DFT results

the reaction BH2OC(CH3)(CHC(CH3)(O))* → BHOC(CH3)(CHC(CH3)(O))* + H* on Mo(321) by rev-vdW-DF2 (remark: not checked against measurements) => ΔE<sub>rxn</sub> (species adsorbed separately) -0.59 eV
Si(100)-(2×1):H with one H per dimer atom, reaction Si-H* + Si3H8 → Si-SiH3* + SiH3(SiH3), 1.18 nm² surface unit cell by optB88-vdW//r²SCAN+rVV10 (remark: not checked against measurements) => ΔE<sub>rxn</sub> (separated reactants → adsorbed products) -0.57 eV, ΔE, separated reactants → separated products -0.29 eV, product desorption energy 0.28 eV
otherwise clean Si(001)-2×1 with one Ge atom substituted at the nearest equivalent top-layer site that is not bonded to the site, reaction PH2* → PH* + H* (decomposition of an adsorbed fragment; the group's H moves to a surface Si atom that is two bonds from its site, and its P atom bonds to a surface Ge atom that is two bonds from its site) at the two atoms of one dimer (Si-PH2 and Si-H), surface cell area 2.36 nm² by r²SCAN+rVV10 (remark: not checked against measurements; a bare dimer is flat rather than buckled in some state) => reaction energy for forming the product at the most favourable site found -0.63 eV
the reaction cyclo[C(CHC)CCHCHCH]* + O* → cyclo[C(CHC)CCCHCH]* + OH* on Ru(0001) by optB88-vdW//rev-vdW-DF2 (remark: not checked against measurements) => ΔE<sub>rxn</sub> (species adsorbed separately) 0.79 eV
Cu<sub>2</sub>O(100) with a bridging OH density of 5.6 nm⁻², as a model of the native oxide on Cu, reaction O-H* + Mo(NMe2)4 → O-Mo(NMe2)3* + HNMe2 (Mo(NMe2)4 = tetrakis(dimethylamido)molybdenum), 1.43 nm² surface unit cell by optB88-vdW//r²SCAN+rVV10 (remark: not checked against measurements) => ΔE<sub>rxn</sub> (separated reactants → adsorbed products) -1.75 eV, ΔE, separated reactants → separated products -1.26 eV, product desorption energy 0.50 eV
the reaction CH3NCH* → CH3NC* + H* on Cu(111) by rev-vdW-DF2 (remark: not checked against measurements) => ΔE<sub>rxn</sub> (species adsorbed separately) 0.08 eV
the reaction Al(N(CH3)2)F* → Al(N(CH3)2)* + F* on Al-terminated RuAl(100) by optB88-vdW//rev-vdW-DF2 (remark: this method puts whole depositions too far uphill) => ΔE<sub>rxn</sub> (species adsorbed separately) 0.35 eV
clean tungsten (110) surface, reaction Hf(NMe2)4 → C8H23HfN4* + H* (by C-H scission; Hf(NMe2)4 = tetrakis(dimethylamido)hafnium) at a full inhibitor layer of methanesulfonic acid (bound by MeSO3H → CH3SO3* + ½ H2; 6.1 per nm²), less one molecule per cell,, 1.48 nm² surface unit cell by rev-vdW-DF2//r²SCAN+rVV10 (remark: not checked against measurements; a product has no bond to the surface, and might desorb; the inhibitors move aside, over an unknown barrier) => ΔE<sub>rxn</sub> (separated reactants → adsorbed products) -0.11 eV
*CH<sub>3</sub>NH → *CH<sub>2</sub>NH + *H on CoSi<sub>2</sub>(111) (Si-terminated) by r²SCAN+rVV10//rev-vdW-DF2 (remark: not checked against measurements) => ΔE<sub>rxn</sub> (species adsorbed separately) 0.39 eV
reaction Al(Me-amd)I* → AlI* + Me-amd* on Al-terminated θ-CuAl2(001), Me-amd: N,N'-dimethylacetamidinate by rev-vdW-DF2 (remark: this method puts whole depositions too far uphill) => ΔE<sub>rxn</sub> (species adsorbed separately) 0.25 eV
surface reaction TiCl₄* + AlCl₂* → AlCl₃* + TiCl₃* on the Al-terminated γ-TiAl(110) surface by optB88-vdW//rev-vdW-DF2 (remark: this method puts whole depositions too far uphill) => ΔE<sub>rxn</sub> (species adsorbed separately) 0.30 eV
disordered RuO<sub>2</sub>/Ru(0001) with 3.8 OH nm⁻², a stand-in for ruthenium's native oxide, reaction SiMe2(NMe2)2 → SiMe2(NMe2)* + NMe2* (SiMe2(NMe2)2 = bis(dimethylamino)dimethylsilane), 1.57 nm² surface unit cell by r²SCAN+rVV10 (remark: not checked against measurements; one patch of a glass that a learned potential made) => ΔE, separated reactants → adsorbed products, annealed surface -2.29 eV